ordered Sr$_{0.5}$Ca$_{1.5}$YO$_3$ (Cm, monoclinic) was studied in HISS, where its V/N equals 14 Å3/atom.

Sn$_8$AuAg (P2/c, monoclinic) was studied in PBEsol, where its enthalpy of formation equals -0.1 eV per atom.

RhBaRbF$_6$ (F$\bar{4}$3m, cubic) was studied in SOGGA11, where its average ε$_∞$ equals 2.105, its directionally averaged long-wavelength refractive index equals 1.451 and its linear birefringence (e-ray index minus o-ray index) equals 0.000.

Fe$_2$ScCP (Cmcm, orthorhombic) was studied in PET-OMat-S (machine-learned potential), where its V/N equals 12 Å3/atom.

Within PBEsol+DMFT, W$_{Cr}$ in AlCr$_2$VB$_4$ (Pmmm, orthorhombic) (1 of 8 replaced) is found to have a largest lasting magnetic moment of any d shell in the paramagnetic regime of 0.272 μB and a largest equal-time local magnetic moment of any d shell of 1.905 μB.

Within LDA, Ga$_4$In$_2$Te$_3$Se$_3$ (Cm, monoclinic) is found to have a directionally averaged hole effective mass (harmonic mean) of 0.340 m₀.

AgPtY$_2$ (P4/mmm, tetragonal) was studied in WC (remark: doubtful: it includes the strain energy of another functional's geometry), where its enthalpy of formation equals -0.8 eV per atom.

Within OFR2, a neutral In interstitial in In3GaPSb3 (P1) (32-atom cell, from the pure elements) (remark: doubtful: it includes the strain energy of another functional's geometry) is found to have a formation enthalpy of 1.7 eV.

Within SG4, WVAsP (Pmn2$_1$, orthorhombic) (remark: doubtful: it includes the strain energy of another functional's geometry) is found to have an enthalpy of formation of -0.5 eV per atom.

The (001) face of AgIrMoW (Pmma, orthorhombic) (film 9.8 angstroms in thickness) was studied in r²SCAN, where its density of states within about 0.2 eV of the Fermi energy equals 0.908 states/eV per atom.

B$_{i}$[0] in ZnCa$_3$ (Cmcm, orthorhombic) (calcium-rich, 24 atoms/cell) was studied in HSE06 (remark: doubtful: it includes the strain energy of another functional's geometry), where its formation enthalpy equals 1.2 eV.

Within r²SCAN, MoW$_5$ (C2/m, monoclinic) is found to have a density of states within about 0.2 eV of the Fermi energy of 0.435 states/eV per atom.

Within r²SCAN, Pd substituting for Lu in M'-LuTaO4 (P2/c) (1 in 4) is found to have a total magnetization of the cell of 1 μB and a largest local magnetic moment (spin contribution) of 0.639 μB.

Within HSE06, Ca$_{K}$ (12-fold site) in Ruddlesden-Popper Zn$_2$K$_3$F$_7$ (1 of 6 replaced) is found to have a calculated widest band gap in the vicinity of the Fermi level of 6.022 eV and a calculated energy separation between the highest filled and lowest empty states of 0.000 eV.

Within PET-OMAD-S (machine-learned potential), V$_{Y}$[0] in BiYLa (P4/nmm, tetragonal) (relative to the pure elements, supercell of 24 atoms) is found to have a formation enthalpy of 0.6 eV.

Cd$_{Ga}$ in a sheet of BiSb$_2$GaSe$_6$ (1 of 4 replaced) was studied in r²SCAN (remark: doubtful: it includes the strain energy of another functional's geometry), where its energy of substitution equals 0.1 eV.